DFT results

an O vacancy with added 2 F near the interface of amorphous SiO2 on amorphous InGaZnO4 (model 2), 0.5 Å into the amorphous InGaZnO4 from interface 2 by HSE06 hybrid DFT (remark: one site in one model; not checked against measurements) -> E<sub>b</sub> relative to 2 free F atoms (positive if bound), at fixed charge q = 0 10.03 eV
an O vacancy with added 2 F near the interface of amorphous Al2O3 on amorphous InGaZn4O7, 5.2 Å into the amorphous Al2O3 from interface 1 by HSE06 hybrid DFT (remark: one site in one model; includes a wider rearrangement of the stack; not checked against measurements) -> E<sub>b</sub> relative to 2 free F atoms (positive if bound), at fixed charge q = 0 11.71 eV
O vacancy with 2 added F atoms near the amorphous Al<sub>2</sub>O<sub>3</sub>/amorphous In<sub>3</sub>GaZn<sub>2</sub>O<sub>8</sub> interface, 0.4 Å into the a-In<sub>3</sub>GaZn<sub>2</sub>O<sub>8</sub> from interface 1 by HSE06 hybrid DFT (remark: one site in one model; not checked against measurements) -> E<sub>b</sub> relative to 2 free F atoms (positive if bound), at fixed charge q = 0 9.75 eV
O vacancy with 2 added F atoms near the amorphous Al<sub>2</sub>O<sub>3</sub>/amorphous InGaZnO<sub>4</sub> interface, 6.6 Å into the a-InGaZnO<sub>4</sub> from interface 2 by r2SCAN meta-GGA (remark: one site in one model; a lower structure may be missing; not checked against measurements) -> energy required to remove 2 F as free atoms, with E<sub>F</sub> at the VBM of amorphous InGaZnO<sub>4</sub> 6.26 eV, binding energy against dissociation into 2 free F atoms (positive = bound), at E<sub>F</sub> = E<sub>V</sub> + E<sub>g</sub>/2 of amorphous InGaZnO<sub>4</sub> 7.77 eV, binding energy of 2 F relative to free atoms (positive = bound), with the Fermi level at the conduction band minimum of amorphous InGaZnO<sub>4</sub> 9.28 eV
O vacancy with 2 added F atoms near the amorphous HfO<sub>2</sub>/amorphous In<sub>3</sub>GaZn<sub>2</sub>O<sub>8</sub> interface, 2.9 Å into the a-In<sub>3</sub>GaZn<sub>2</sub>O<sub>8</sub> from interface 1 by HSE06 hybrid DFT (remark: one site in one model; includes a wider rearrangement of the stack; a lower structure may be missing; not checked against measurements) -> energy required to remove 2 F as free atoms, with E<sub>F</sub> at the VBM of amorphous In<sub>3</sub>GaZn<sub>2</sub>O<sub>8</sub> 4.23 eV, binding energy against dissociation into 2 free F atoms (positive = bound), at E<sub>F</sub> = E<sub>V</sub> + E<sub>g</sub>/2 of amorphous In<sub>3</sub>GaZn<sub>2</sub>O<sub>8</sub> 6.49 eV, binding energy of 2 F relative to free atoms (positive = bound), with the Fermi level at the conduction band minimum of amorphous In<sub>3</sub>GaZn<sub>2</sub>O<sub>8</sub> 8.75 eV
O vacancy with 2 added F atoms near the amorphous HfO<sub>2</sub>/amorphous In<sub>2</sub>O<sub>3</sub> interface, 5.4 Å into the a-HfO<sub>2</sub> from interface 1 by r2SCAN meta-GGA (remark: one site in one model; a nearby site is lower; a lower state of another sort isn't counted; a lower structure may be missing; not checked against measurements) -> energy required to remove 2 F as free atoms, with E<sub>F</sub> at the VBM of amorphous In<sub>2</sub>O<sub>3</sub> 7.22 eV, binding energy against dissociation into 2 free F atoms (positive = bound), at E<sub>F</sub> = E<sub>V</sub> + E<sub>g</sub>/2 of amorphous In<sub>2</sub>O<sub>3</sub> 8.34 eV, binding energy of 2 F relative to free atoms (positive = bound), with the Fermi level at the conduction band minimum of amorphous In<sub>2</sub>O<sub>3</sub> 9.47 eV
O vacancy with 2 added F atoms near the amorphous HfO<sub>2</sub>/amorphous InGaZn<sub>4</sub>O<sub>7</sub> interface, 6.7 Å into the a-InGaZn<sub>4</sub>O<sub>7</sub> from interface 1 by HSE06 hybrid DFT (remark: one site in one model; a nearby site is lower; a lower state of another sort isn't counted; not checked against measurements) -> E<sub>b</sub> relative to 2 free F atoms (positive if bound), at fixed charge q = 0 8.90 eV
O vacancy with added 2 F near the interface of amorphous HfO2 on monolayer WSe2, 2.0 Å into the a-HfO<sub>2</sub> from interface 1 by HSE06+D3(BJ) (remark: one site in one model; the defect moves or rebonds away from this site; includes a wider rearrangement of the stack; a lower structure may be missing; not checked against measurements) -> binding energy (positive if bound) relative to 2 free F atoms (Fermi level at the VBM of monolayer WSe2) 9.26 eV, binding energy (positive if bound) relative to 2 free F atoms (Fermi level at mid-gap of monolayer WSe2) 11.01 eV, binding energy (positive if bound) relative to 2 free F atoms (Fermi level at the CBM of monolayer WSe2) 12.76 eV
O vacancy with 2 added F atoms near the amorphous HfO<sub>2</sub>/amorphous InGa<sub>3</sub>Zn<sub>2</sub>O<sub>8</sub> interface, 0.1 Å into the a-HfO<sub>2</sub> from interface 2 by HISS (remark: one site in one model; the defect moves or rebonds away from this site; a lower structure may be missing; not checked against measurements) -> binding energy against dissociation into 2 free F atoms (positive = bound), at E<sub>F</sub> = E<sub>V</sub> + E<sub>g</sub>/2 of amorphous InGa<sub>3</sub>Zn<sub>2</sub>O<sub>8</sub> 5.73 eV, binding energy of 2 F relative to free atoms (positive = bound), with the Fermi level at the conduction band minimum of amorphous InGa<sub>3</sub>Zn<sub>2</sub>O<sub>8</sub> 9.54 eV
S vacancy with added 2 F near the interface of amorphous SiO2 on monolayer MoS2, 1.5 Å from interface 1 in monolayer MoS<sub>2</sub> by HSE06+D3(BJ) (remark: one site in one model; not checked against measurements) -> E<sub>b</sub> relative to 2 free F atoms (positive if bound), at fixed charge q = +1 6.77 eV, binding energy (positive if bound) relative to 2 free F atoms (Fermi level at the VBM of monolayer MoS2) 6.99 eV
regular Si-Si bond with added 2 F near the interface of SiO2 on Si(001) (model 3), 1.6 angstroms inside the silicon from interface 1 by r2SCAN meta-GGA (remark: one site in one model; not checked against measurements) -> E<sub>b</sub> relative to 2 free F atoms (positive if bound), at fixed charge q = 0 9.69 eV, binding energy (positive if bound) relative to 2 free F atoms (Fermi level at the VBM of Si) 9.69 eV, binding energy (positive if bound) relative to 2 free F atoms (Fermi level at mid-gap of Si) 9.69 eV, binding energy (positive if bound) relative to 2 free F atoms (Fermi level at the CBM of Si) 9.69 eV
V_O + 2F near the interface of a-Al<sub>2</sub>O<sub>3</sub> on bixbyite In<sub>2</sub>O<sub>3</sub>(001), 5.2 Å into the a-Al<sub>2</sub>O<sub>3</sub> from interface 1 by HISS (remark: one site in one model; not checked against measurements) -> E<sub>b</sub> relative to 2 free F atoms (positive if bound), at fixed charge q = 0 12.31 eV
O vacancy with 2 added F atoms near the amorphous HfO<sub>2</sub>/amorphous InGaZnO<sub>4</sub> interface, 6.3 Å into the a-InGaZnO<sub>4</sub> from interface 1 by HISS (remark: one site in one model; includes a wider rearrangement of the stack; not checked against measurements) -> E<sub>b</sub> relative to 2 free F atoms (positive if bound), at fixed charge q = 0 8.99 eV, binding energy of 2 F relative to free atoms (positive = bound), with the Fermi level at the conduction band minimum of amorphous InGaZnO<sub>4</sub> 8.99 eV
N vacancy with added 2 F near the interface of Al2O3 on GaN(0001), distance from interface 1 1.5 Å, within GaN, (0001) Ga-face in contact with Al<sub>2</sub>O<sub>3</sub> by HISS (remark: one site in one model; the defect moves or rebonds away from this site; includes a wider rearrangement of the stack; not checked against measurements) -> E<sub>b</sub> relative to 2 free F atoms (positive if bound), at fixed charge q = +1 8.61 eV, binding energy (positive if bound) relative to 2 free F atoms (Fermi level at the VBM of GaN) 4.79 eV, binding energy (positive if bound) relative to 2 free F atoms (Fermi level at mid-gap of GaN) 8.61 eV